Calculated properties

According to r2SCAN with HSE06's opening, amorphous SiO2/largely crystalline HfO2 with a mixed oxide layer of 50% Li and 50% Ta (remark: a learned potential made the glass) has a calculated bandgap (slab calculation) of 4.756 eV. At the r2SCAN+rVV10 with HSE06 band edges level, a NiAl(110)/SnO2(110) (rutile type) stack shows an n-type Schottky barrier height of -0.38 eV. At the r2SCAN+rVV10 level, orthorhombic Nb3B4(001)/cubic InP(110) shows a shortest nearest-neighbour distance across the interface of 2.03 angstrom and an interface dipole of -0.92 eV. According to r2SCAN+rVV10, tetragonal Mo2N(001)/orthorhombic BaZnF4(010) (remark: this method failed a lab check: work of separation) has a separation work of 0.68 J m-2. At the r2SCAN+rVV10 level, tetragonal CuAlS2(110)/tetragonal AlInAs2(100) [zincblende (110)] shows a separation work of 0.52 J m-2, a shortest nearest-neighbour distance across the interface of 2.28 angstrom and an interface dipole of 0.65 eV. At the r2SCAN+rVV10 level, La(111) on HfO2(110) (polar orthorhombic hafnia structure) (remark: this method failed its lab check) shows an ideal work of separation (W_sep) of 1.91 J m-2, a work of adhesion (capped at twice the metal surface energy) of 1.70 J m-2 and a Young contact angle θ_Y of 0 °. At the r2SCAN+rVV10 level, a Zn(0001)/Hf-terminated SrHfO3(101) (orthorhombic perovskite type) stack (remark: this method failed a lab check: a work of adhesion's change between two substrates) shows an ideal work of separation (W_sep) of 0.85 J m-2, a work of adhesion (capped at twice the metal surface energy) of 0.85 J m-2 and a Young contact angle θ_Y of 62 °. According to r2SCAN with HSE06 band edges, Nb/GaP(110) (remark: this method failed a lab check: a barrier's change between two contacts on one III–V crystal; this method failed a lab check: a barrier's change between two nitrides or other such compounds on Si or Ge) has an n-type Schottky barrier height of 1.27 eV and a p-type Schottky barrier height of 0.96 eV. At the r2SCAN+rVV10 level, orthorhombic PtSi(101)/tetragonal BaSrTi2O6(100) [perovskite (110)] shows a shortest nearest-neighbour distance across the interface of 1.67 angstrom and an interface dipole of 1.27 eV. At the r2SCAN with HSE06's opening level, amorphous SiO2/largely crystalline HfO2 with a mixed oxide layer of 75% Pa and 25% Nb (remark: a learned potential made the glass) shows a calculated bandgap (slab calculation) of 4.150 eV. At the r2SCAN meta-GGA level, largely disordered Ni3Zr on amorphous HfO2 (remark: a learned potential made the glass) shows an electrode work function (WF) after interface cleavage of 3.559 eV and an unrelaxed work of adhesion of 3.374 J m-2. At the HSE06 with spin–orbit coupling level, In0.375Ga0.625As0.4375P0.5625/In0.3125Al0.3125Ga0.375As on InP(001) shows a conduction band offset ΔE_c (positive if lower in In0.375Ga0.625As0.4375P0.5625) of 0.076 eV, a valence band offset ΔE_v (positive if lower in In0.3125Al0.3125Ga0.375As) of 0.026 eV, a calculated band gap E_g of In0.375Ga0.625As0.4375P0.5625 of 1.006 eV and a calculated band gap E_g of In0.3125Al0.3125Ga0.375As of 1.107 eV. At the r2SCAN+rVV10 with HSE06 band edges level, ZrC(100)/single-layer SnS2 (remark: the sheet didn't stay whole; this method failed a lab check: a barrier's change between two contacts, against spectra) shows an n-type Schottky barrier height of 0.206 eV and a p-type Schottky barrier height of 2.258 eV. At the r2SCAN+rVV10 with HSE06 band edges level, orthorhombic Zn2SnO4(001) [spinel (100)] covered by trigonal Mg3Sb2(10-11) shows a valence band offset ΔE_v (positive if lower in Zn2SnO4) of 3.01 eV and a conduction band offset ΔE_c (positive if lower in Zn2SnO4) of 0.72 eV. At the r2SCAN meta-GGA level, a largely disordered Hf3Ru electrode on a-Al2O3, interfacial oxygen 2 nm⁻² (remark: a learned potential made the glass) shows an electrode work function (WF) after interface cleavage of 3.739 eV and an unrelaxed work of adhesion of 3.906 J m-2. At the r2SCAN+rVV10 level, hexagonal Mg(10-10)/orthorhombic TcP3(100) (remark: this method failed a lab check: work of separation) shows a separation work of 2.12 J m-2.